{"formula": "Cu2GaAlO4", "sg": "P-3m1, no. 164", "xc": "r²SCAN", "mean atomic volume [Å³ per atom]": 10.4}
{"formula": "MgZnSiGeO6", "sg": "R3", "case": "+1.5% biaxial strain in the (0001) plane", "xc": "r²SCAN", "remark": "doubtful", "reciprocal of the direction-averaged inverse hole effective mass [m₀]": 3.255}
{"formula": "MnNbSi2", "sg": "P21", "xc": "LDA", "net magnetic moment μ [Bohr magnetons per atom]": 0.16}
{"formula": "K2SnBr6", "sg": "P21/c", "case": "-0.5% biaxial strain in the (001) plane", "xc": "r²SCAN", "strain energy [meV per atom]": 0.092, "mean in-plane normal stress in the tension-positive convention [GPa]": -0.062}
{"formula": "TaPtS4", "sg": "P2/m, no. 10", "xc": "PBE+D3(BJ)", "⟨d_NN⟩ (S site, 3-fold coordination) [Å]": 2.446}
{"formula": "CuAu-type GaInAs2", "case": "(001)-plane biaxial strain: +1%, cell clamped out of plane", "xc": "PET-OMat-S (machine-learned potential)", "lowest zone-centre optic mode frequency (negative when imaginary) [1/cm]": 55.75}
{"formula": "GeSb2Se4", "case": "sheet, +0.75% biaxial strain in its plane", "xc": "rev-vdW-DF2", "remark": "doubtful: the gap is so narrow that the bands may be crossed or inverted", "calculated direct band gap [eV]": 0.357}
{"formula": "Sc2InN3", "sg": "P-3m1", "case": "-1% biaxial strain in the (10-10) plane", "xc": "PBEsol", "mean atomic volume [Å³ per atom]": 11.4}
{"formula": "SrVAs2", "sg": "P21/c, no. 14", "xc": "PBEsol", "enthalpy of formation [eV per atom]": -0.56}
{"formula": "BC2N", "sg": "Pmm2", "xc": "SevenNet-l3i5 (machine-learned potential)", "mean atomic volume [Å³ per atom]": 5.9}
{"formula": "InGaAl3As5", "sg": "R3m", "case": "+0.75% biaxial strain in the (0001) plane", "xc": "PET-MAD-S 1.6 (machine-learned potential)", "mean atomic volume [Å³ per atom]": 24.2}
{"formula": "demicheleite-(Cl) (bismuth sulfochloride)", "sg": "Pnma, no. 62", "experiment": "band gap = 1.89 eV (SbSI type)", "xc": "r2SCAN+D3(BJ)", "calculated direct band gap [eV]": 2.257}
{"formula": "Ni2ZnHgSb4", "sg": "P-3m1, no. 164", "xc": "PBEsol", "mass per unit volume [g/cc]": 8.795, "average nearest-neighbor distance [Å]": 2.619, "cell parameter a [Å]": 4.234, "unit-cell edge length c [Å]": 21.17, "⟨d_NN⟩ (Ni site, 8-fold coordination) [Å]": 2.650}
{"formula": "Hf3ZrN4", "sg": "C2/c, no. 15", "xc": "PET-OMAD-S (machine-learned potential)", "transverse wave speed c_T in a polycrystalline solid [km s⁻¹]": 3.473, "Debye temperature from elastic constants [K]": 509.5}
{"formula": "TiInN2", "sg": "C2/m, no. 12", "case": "uniaxially strained by +1% along [010]", "xc": "MACE-MPA-0 (machine-learned potential)", "mean atomic volume [Å³ per atom]": 11.5}
{"formula": "Cu4Ti3Al", "sg": "Im-3m, no. 229", "xc": "MACE-MPA-0 (machine-learned potential)", "remark": "without LO-TO splitting", "highest Γ-point phonon frequency [1/cm]": 261}
{"formula": "NaLaSn2O6", "sg": "P4/mmm", "case": "at 12 GPa", "xc": "PBE", "cell parameter a [Å]": 3.969, "unit-cell edge length c [Å]": 8.078, "mass per unit volume [g/cc]": 6.463, "average nearest-neighbor distance [Å]": 2.147, "⟨d_NN⟩ (Sn site, 6-fold coordination) [Å]": 2.010}
{"formula": "alpha-quartz silica", "sg": "P3221, no. 154", "xc": "LDA", "ΔE relative to C2221 [meV per atom]": -34.63}
{"formula": "HZO", "sg": "P-4m2, no. 115", "case": "uniaxially strained by +3% along [001]", "xc": "HSE06@PBE", "calculated direct band gap [eV]": 6.412}
{"formula": "α-lithium aluminate", "sg": "R-3m, no. 166", "case": "+2% biaxial strain parallel to (0001)", "xc": "rigid-ion Morse (force field)", "lowest zone-centre optic mode frequency (negative when imaginary) [1/cm]": 280.1}
{"formula": "Co7Cu", "sg": "C2/m", "xc": "vdW-DF-C09", "average DOS within approximately ±0.2 eV of the Fermi level [states/eV per atom]": 1.111, "degree of spin polarisation around E_F [%]": -71.27, "maximum local spin moment [μB]": 1.595}
{"formula": "Ag2V3S6Te", "sg": "P-62m, no. 189", "case": "uniaxially strained by +1.2% along [1-100]", "xc": "MS2", "calculated band gap [eV]": 0.00}
{"formula": "MgSnO2", "sg": "P4mm", "case": "at 2 GPa", "xc": "PBE+D3(BJ)", "mean atomic volume [Å³ per atom]": 15.8}
{"formula": "MgY2NiAg", "sg": "Cmmm, no. 65", "case": "+1.5% biaxial strain parallel to (100)", "xc": "PBEsol", "strain energy [meV per atom]": 3.407, "mean in-plane normal stress in the tension-positive convention [GPa]": 1.669}